Calculated properties

Formula; Symmetry; Case; Method; Remark; Work function [eV]
YCuSi₃; P2/m; (110)-oriented surface, 8.4 Å thick film; r2SCAN; -; 3.98
Cr2CoB2; P4/mbm; (101) surface, 5.2 Å film; HSE06; doubtful; 4.00
CoAu5; -; (101) film, about 11 Å thick ({331} on the underlying cubic axes), with Ni for the outermost Au; PBEsol; -; 4.84
WPd₅Cu₄; P4/mmm; (101)-oriented surface, 11.0 Å thick film; r²SCAN+SOC; -; 4.63
HfZrBi; I4mm; (110)-oriented surface, 10.6 Å thick film; r2SCAN; -; 3.78
HfCoSi; Pnma; (001)-oriented surface, 14.0 Å thick film; HSE06; -; 3.55
PdZrSb₂; -; (100) thin film, around 8 Å in thickness, indices relative to the ordered structure's axes, outermost Sb exchanged for Bi; LDA; -; 4.20
ZrVSe₄; P2₁; (001)-oriented surface, 13.1 Å thick film; optB88-vdW; -; 4.48
PdAl2; -; (110) film, about 15 Å thick, with Ga for the outermost Al; HSE06; -; 4.46
VMoNbS₆; -; neutral S vacancy (Vac_S) (next to 2 Mo and 1 V) in a sheet, 27-atom simulation cell; PBEsol; -; 5.74
Ti₂SnN; R3m; (11-20)-oriented surface, 9.2 Å thick film; LDA; -; 3.80
BaSn₃; -; (0001) thin film, t ≈ 8 Å, outermost Sn atoms replaced with Ga; PBEsol; -; 2.53
Mo₅Ag; P2/m; (100)-oriented surface, 10.7 Å thick film; r2SCAN; -; 3.85
RuNi₂Cu₂Al₅; -; (110) thin film, around 8 Å in thickness, indices relative to the ordered structure's axes, outermost Al exchanged for In; r2SCAN; -; 4.20
Ti₂Nb₂In; C2/m; (110)-oriented surface, 12.7 Å thick film; HSE06; -; 3.63
TaMoSe₄; Pmma; freestanding sheet, 2 monolayers; OFR2; -; 5.46
Ca2PdAu; P21/m; (010) surface, 6.7 Å film; r2SCAN; -; 3.17
Ca6Sn2O; P-3m1; (0001) surface, 11.3 Å film; HISS; -; 3.23
MgZn2-type KNa₂; -; (10-10)-oriented surface, 12.7 Å thick film; r2SCAN; -; 2.42
HfNb₂CN₂; I4mm; (110)-oriented surface, 6.7 Å thick film; rev-vdW-DF2; -; 3.35
NbFeGe; Pnma; (010)-oriented surface, 5.7 Å thick film; r2SCAN; doubtful: the cells may be in different spin or electronic states, so their differences needn't come from the stated change; 4.35
Ti₄Mo₃; C2/m; (100)-oriented surface, 9.5 Å thick film; HSEsol; -; 3.75
HfZr₂TiTe₈; P2/m; freestanding sheet, 1L nanosheet; MVS; -; 5.09
BaPdIn; P2₁3; (001)-oriented surface, 10.7 Å thick film; r²SCAN+SOC; -; 3.15
Sc₂S₃; -; F dopant on a S site (FS) (3-fold site) in a sheet, substituted fraction x = 1/21; LDA; doubtful; 5.07
Nb2MoTe6; C2/m; sheet, 2 layers; GAM; -; 4.49
PtAl; -; (110) thin film, t ≈ 9 Å, outermost Al atoms replaced with Ga; LDA; -; 4.97
BaPdP; I41md; (110) surface, 12.4 Å film; PBEsol; -; 3.15
Nb2Cu; P4/nmm; (100) surface, 8.1 Å film; vdW-DF-cx; -; 3.26
NbW4; C2/m; (100) surface, 19.4 Å film; BEEF-vdW; -; 4.59
V2MoMn; F-43m; (110) surface, 4.2 Å film; N12; -; 4.17
SrAu2Cu; R-3m; (10-10) surface, 10.2 Å film; HSE06; -; 3.47